Computed values

[PET-OMAD-S (machine-learned potential)] HgGa2Se2 [R-3m] (remark: doubtful: it relaxed to a cell whose proportions differ from the given one's by over 8%): bulk modulus = 20 GPa
[AM05] CdSiF6 [Fm-3m]: bulk modulus = 79 GPa
[MACE-MPA-0 (machine-learned potential)] Cu5Ag [F-43m]: bulk modulus = 108 GPa
[MACE-MPA-0+D3(BJ) (machine-learned potential)] MgCdZn2SeS3 [Cm]: bulk modulus = 65 GPa
[PET-MAD-S 1.6 (machine-learned potential)] W3MoC4 [Cmm2]: bulk modulus = 312 GPa
[DFT-LDA] CsSrP [P4/nmm]: bulk modulus = 24 GPa
[DFT (PBEsol)] Ag5Sn2 [P4/mmm]: bulk modulus = 87 GPa
[optPBE-vdW] TaMoRu4Pt2 [I4/mmm]: bulk modulus = 280 GPa
[DFT (PBEsol)] Sr2Ag3In [Cm]: bulk modulus = 48 GPa
[SevenNet-0 (machine-learned potential)] Y3ScGe4 [Cm]: bulk modulus = 76 GPa
[MACE-MPA-0 (machine-learned potential)] Mg2NiO3 [Immm]: bulk modulus = 157 GPa
[HSE06 hybrid DFT] BaRuIn3 [Pm-3m]: bulk modulus = 67 GPa
[r2SCAN+rVV10] MoHf2S6 [R-3]: bulk modulus = 40 GPa
[BEEF-vdW] Au2HgSiSSe3 [Cm]: bulk modulus = 13 GPa
[PET-OMAD-S (machine-learned potential)] Ga2SbBi [I-42d]: bulk modulus = 43 GPa
[rev-vdW-DF2] Hf2SiS6 [P-31m]: bulk modulus = 38 GPa
[PET-OMAD-S (machine-learned potential)] CaMg [Cmmm]: bulk modulus = 25 GPa
[DFT (PBEsol)] NaLiBe2Bi2 [P-3m1]: bulk modulus = 34 GPa
[DFT-LDA] Be2Mg2SeTe3 [P-4m2]: bulk modulus = 53 GPa
[PET-OMAD-S (machine-learned potential)] AgCuTl2S4 [I-4]: bulk modulus = 61 GPa
[DFT (PBEsol)] Mg4HfSiO8 [F-43m]: bulk modulus = 156 GPa
[DFT (PBEsol)] Cs4RbCuO2Te [P4/mmm]: bulk modulus = 20 GPa
[PET-OMat-S (machine-learned potential)] Sc2TiTe4 [Cmmm]: bulk modulus = 45 GPa
[DFT (PBEsol)] BSi2As [I-42d]: bulk modulus = 112 GPa